First-principles data

We ran PBEsol on MgZn4S4Se (R3m) (biaxially strained by -1.2% in the (0001) plane) and found that its calculated lowest direct bandgap is 1.568 eV.